First-principles data

| formula | symmetry | case | functional | remark | quadrupolar coupling constant of ⁹¹Zr [MHz] | integrated spin magnetization in the atom's Voronoi volume [electrons] |
|---|---|---|---|---|---|---|
| monoclinic ZrO2 | P21/c | Ga on Zr's site next to Nb on Zr's site, charge +1, spin 1/2, about C1 symmetry, nucleus: Zr with 7 O at 2.04 to 2.31 Å, 2.31 Å from the atom with the most spin | r2SCAN on HSE06 geometries | a lower, rearranged state exists | -28.3 | -0.012 |